Simulation summary

Calculations on ZnMe2 adsorbed on bare bixbyite In2O3(111) (coverage 0.56 per nm², intact) with RPBE-D3//r²SCAN+rVV10 (remark: not checked against measurements; at best metastable, as a reacted form is lower in r2SCAN+rVV10) yield a binding energy to the surface (negative if bound) of -0.77 eV.
Calculations on RuO4 adsorbed on bare θ-TaN(0001), ending in Ta (coverage 1.12 per nm², intact) with r²SCAN+rVV10 (remark: this method missed its lab check; partly dissociated, with a bond stretched by over 18%; the surface is metastable, as it has a lower form; at best metastable, as a reacted form is lower in r2SCAN+rVV10) yield a binding energy to the surface (negative if bound) of -10.16 eV.
With ωB97M-V//r²SCAN+rVV10, we obtain for NO on Si(111) terminated by one H atom per surface Si atom (coverage 0.87 per nm², intact) (remark: not checked against measurements; at best metastable, as a reacted form is lower in r2SCAN+rVV10) a binding energy to the surface (negative if bound) of -0.09 eV.
Calculations on aniline adsorbed on α-cristobalite SiO2(101) with 4.9 single silanols per nm² (coverage 0.61 per nm², intact) with RPBE-D3//r²SCAN+rVV10 (remark: the same calculation in r2SCAN+rVV10 missed its lab check) yield a binding energy to the surface (negative if bound) of -0.78 eV.
Calculations on clean beta-phase Si3N4(10-10) substrate after HCl adsorption (coverage 0.76 per nm², intact) with HSE06-D3//r²SCAN+rVV10 (remark: not checked against measurements; at best metastable, as a reacted form is lower in r2SCAN+rVV10) yield a binding energy to the surface (negative if bound) of -0.69 eV.
With ωB97M-V//r²SCAN+rVV10, we obtain for EtOH adsorbed on bare α-MoO3(010) (coverage 0.77 per nm², intact) a binding energy to the surface (negative if bound) of -0.38 eV.
With vdW-DF2, we obtain for Re(0001) with adsorbed HF and no other surface species or termination layer (coverage 0.95 per nm², intact) (remark: the same calculation in r2SCAN+rVV10 missed its lab check) a binding energy to the surface (negative if bound) of -0.18 eV.
Calculations on TiCl4 adsorbed on bare Cu2O(111) (coverage 0.81 per nm², intact) with RPBE-D3//r²SCAN+rVV10 (remark: not checked against measurements; distant slab atoms move, so it may depend on the cell's size; the surface is metastable, as it has a lower form) yield a binding energy to the surface (negative if bound) of -2.66 eV.
Calculations on Ru(EtCp)2 adsorbed on Ru(0001) precovered with 10.1 H per nm² (1.59 nm² cell) with RPBE//rev-vdW-DF2 (remark: the same calculation in rev-vdW-DF2 missed its lab check on clean surfaces; the search may have missed a lower arrangement of the layer) yield a ΔE_ads (negative for stable adsorption) of 0.81 eV and an adsorption energy difference from the bare surface (positive if weaker) of 0.24 eV.
With r²SCAN+rVV10, we obtain for SiH4 on unpassivated RuO2(110) (coverage 0.85 per nm², intact) (remark: this method missed its lab check; the slab's magnetism is unchecked; the slab's magnetism is probably much exaggerated; at best metastable, as a reacted form is lower in r2SCAN+rVV10) a binding energy to the surface (negative if bound) of -1.02 eV.
With RPBE-D3//r²SCAN+rVV10, we obtain for HNMe2 adsorbed on bare GaAs(110) (coverage 0.74 per nm², intact) (remark: the same calculation in r2SCAN+rVV10 missed its lab check) a binding energy to the surface (negative if bound) of -1.24 eV.
With vdW-DF2, we obtain for TiCl4 on the Co(0001) surface covered by one monolayer of H occupying fcc threefold hollows (coverage 1.19 per nm², intact) (remark: not checked against measurements) a binding energy to the surface (negative if bound) of -0.42 eV.
Calculations on HfCp(NMe2)3 adsorbed on bare NiSi(010), in the setting Pnma, whose b is the shortest axis (coverage 0.44 per nm², intact) with r²SCAN+rVV10 (remark: not checked against measurements; the thin slab distorts; the surface is metastable, as it has a lower form) yield a binding energy to the surface (negative if bound) of -2.39 eV.
Calculations on WOF4* on Si-terminated t-WSi2(112) with RPBE//rev-vdW-DF2 (remark: the same calculation in rev-vdW-DF2 missed its lab check) yield a ΔE_ads (negative for stable adsorption) of -0.02 eV and a formation energy ΔE_f with respect to solid tungsten and gaseous HF, H2O and H2 of -2.09 eV.
Calculations on Ir(EtCp)(chd) adsorbed on Ir(111) precovered with 5.0 O per nm² (1.61 nm² cell, chd: 1,3-cyclohexadiene) with RPBE//rev-vdW-DF2 (remark: the same calculation in rev-vdW-DF2 missed its lab check on clean surfaces; an adsorbed state may be short-lived) yield a ΔE_ads (negative for stable adsorption) of 0.21 eV and an adsorption energy difference from the bare surface (positive if weaker) of -0.35 eV.
With RPBE-D3//r²SCAN+rVV10, we obtain for ZrCp(NMe2)3 adsorbed on bare monoclinic HfO2(-111) (coverage 0.76 per nm², intact) (remark: not checked against measurements) a binding energy to the surface (negative if bound) of -2.29 eV.